With MACE-MPA-0 (machine-learned potential), we obtain for the (100) face of tetragonal Pb3Sn2SSe4 (I4/mmm, #139) (t_film = 6.4 Å) a γ_surf of 0.40 J m-2. With DFT (PBEsol), we obtain for the (10-10) surface of ScAuIn (P63/mmc) (4.1 Å film) a γ_surf of 1.39 J m-2. With DFT (PBEsol), we obtain for the (11-20) face of rhombohedral MgCdHg2Te4 (R3m, #160) (t_film = 9.2 Å) a γ_surf of 0.23 J m-2. Calculations on the (10-10) face of hexagonal SnAs (P6_3/mmc, #194) (t_film = 10.3 Å) with PET-OMAD-S (machine-learned potential) yield a γ_surf of 0.49 J m-2. Calculations on the (10-10) face of hexagonal La3Rh2NiSn3 (P-62m, #189) (t_film = 12.9 Å) with DFT (LDA) (remark: doubtful: it includes the strain energy of another functional's geometry) yield a γ_surf of 1.27 J m-2. With DFT (r2SCAN), we obtain for the (001) face of orthorhombic Nb5Ru6Pt (Immm, #71) (t_film = 6.3 Å) a γ_surf of 2.72 J m-2. With vdW-DF3-opt2, we obtain for the (001) surface of Na2HgF4 (C2/m) (5.1 Å film) (remark: doubtful: it includes the strain energy of another functional's geometry) a γ_surf of 0.32 J m-2. Calculations on the (100) face of orthorhombic Pd5Au (Cmmm, #65) (t_film = 7.8 Å) with EAM (force field) yield a γ_surf of 1.52 J m-2. Calculations on the (110) surface of W2Rh3Zn (P4/mmm) (3.9 Å film) with PET-MAD-S 1.6 (machine-learned potential) yield a γ_surf of 2.84 J m-2. Calculations on the (100) face of tetragonal UCuC2 (P4/nmm, #129) (t_film = 5.2 Å) with DFT (r2SCAN) (remark: doubtful: it includes the strain energy of another functional's geometry) yield a γ_surf of 2.10 J m-2. With DFT (r2SCAN), we obtain for the (010) face of orthorhombic TaPt2Si3 (Pmc2_1, #26) (t_film = 9.3 Å) a γ_surf of 2.42 J m-2. Calculations on the (001) face of orthorhombic La3Ni3Ge2 (Cmcm, #63) (t_film = 7.9 Å) with r²SCAN+rVV10 yield a γ_surf of 1.35 J m-2. Calculations on the (11-20) face of trigonal Ga3AlPSb3 (P3m1, #156) (t_film = 6.3 Å) with DFT (PBEsol) yield a γ_surf of 0.53 J m-2. Calculations on the (11-20) face of hexagonal NiCu3 (P-6m2, #187) (t_film = 6.2 Å) with DFT (r2SCAN) (remark: doubtful: it includes the strain energy of another functional's geometry) yield a γ_surf of 1.96 J m-2. Calculations on the (10-10) face of hexagonal La3FeAl3Si2 (P-62m, #189) (t_film = 18.3 Å) with PET-OMat-S (machine-learned potential) yield a γ_surf of 0.92 J m-2. Calculations on the (101) face of tetragonal Sc5AuAl4 (P4/mmm, #123) (t_film = 9.9 Å) with hybrid DFT (HSE06) (remark: doubtful: it includes the strain energy of another functional's geometry) yield a γ_surf of 1.57 J m-2.